Simulation summary

## Pt(111) + 7.5 I/nm² (adsorbed on the bare surface), removal of one surface atom as PtI4(g), 0.80 nm² supercell
RPBE//r2SCAN+rVV10 results
remark: not checked against measurements; a rebuilt layer, which a real surface needn't reach; an upper bound
removal energy (at the easiest site found, with any ligands taken from the surface): 2.37 eV

## initially bare α-MoO3(010), after adsorbing 7.0 HF per nm², removal of one surface atom as H2O(g), 1.29 nm² cell
HSE06//r2SCAN+rVV10 results
remark: not checked against measurements; a rebuilt layer, which a real surface needn't reach; an upper bound; the slab may be too thin
removal energy (at the easiest site found, with any ligands taken from the surface): 0.60 eV

## Cl adsorbed at 7.9 nm⁻² on Ru(0001) bearing a 0.25 ML (2×2) adlayer of hcp-site O, removal of one surface atom as RuCl(g), 1.01 nm² supercell
RPBE//r2SCAN+rVV10 results
remark: not checked against measurements; an upper bound
removal energy (at the easiest site found, with any ligands taken from the surface): 4.80 eV

## initially bare cubic TaN(100), after replacing 2.6 N per nm² by O, removal of one surface atom as TaO2(g), 0.77 nm² supercell
r2SCAN+rVV10 results
remark: not checked against measurements; a rebuilt layer, which a real surface needn't reach; an upper bound; r2SCAN+rVV10's magnetism here may be an artefact; the starting surface has a lower form
removal energy (at the easiest site found, with any ligands taken from the surface): 7.06 eV

## Ag(111) + 3.5 I/nm² (adsorbed on the bare surface), removal of one surface atom as Ag(g), 0.86 nm² supercell
r2SCAN+rVV10 results
remark: not checked against measurements; an upper bound
removal energy (at the easiest site found, with any ligands taken from the surface): 3.56 eV

## NiSi(010) (Pnma, b < a and b < c) with 14.2 F atoms per nm² adsorbed on the clean surface, removal of one surface atom as Ni(g), 1.13 nm² supercell
RPBE//r2SCAN+rVV10 results
remark: not checked against measurements; a rebuilt layer, which a real surface needn't reach; an upper bound; the starting surface has a lower form
removal energy (at the easiest site found, with any ligands taken from the surface): 4.02 eV

## HCl-modified wurtzite ZnO(10-10) (1.5 molecules/nm² adsorbed on the clean surface), removal of one surface atom as H2O(g), 1.34 nm² supercell
r2SCAN+rVV10 results
remark: not checked against measurements; an upper bound
removal energy (at the easiest site found, with any ligands taken from the surface): 2.15 eV

## hydroxylated bixbyite In2O3(111) with a bridging OH coverage of 3.4 per nm², in which 3.4 OH per nm² have been replaced by Br, removal of one surface atom as InBr3(g), 1.78 nm² supercell
RPBE//r2SCAN+rVV10 results
remark: not checked against measurements; an upper bound
removal energy (at the easiest site found, with any ligands taken from the surface): 2.52 eV

## initially bare Al(100), after adsorbing 12.6 Cl per nm², removal of one surface atom as AlCl(g), 1.27 nm² cell
r2SCAN+rVV10 results
remark: not checked against measurements; a rebuilt layer, which a real surface needn't reach; an upper bound
removal energy (at the easiest site found, with any ligands taken from the surface): 2.17 eV

## Ge(100) slab with HBr uptake of 4.7 molecules per square nanometre, built from the bare p(2×2) surface with buckled dimers, removal of one surface atom as GeBr2(g), 1.28 nm² supercell
r2SCAN+rVV10 results
remark: not checked against measurements; a rebuilt layer, which a real surface needn't reach; an upper bound
removal energy (at the easiest site found, with any ligands taken from the surface): 2.58 eV

## F-containing amorphous SiO2 (restructured, HF uptake of 5.5 molecules nm⁻²), removal of one surface atom as SiF4(g), 1.45 nm² supercell
rev-vdW-DF2//r2SCAN+rVV10 results
remark: not checked against measurements; a rebuilt layer, which a real surface needn't reach; an upper bound; one patch of a glass that a learned potential made
removal energy (at the easiest site found, with any ligands taken from the surface): 0.74 eV

## H adsorbed on clean InP(110), coverage 4.1 nm⁻², removal of one surface atom as InH3(g), 1.47 nm² supercell
HSE06//r2SCAN+rVV10 results
remark: not checked against measurements; an upper bound
removal energy (at the easiest site found, with any ligands taken from the surface): 5.32 eV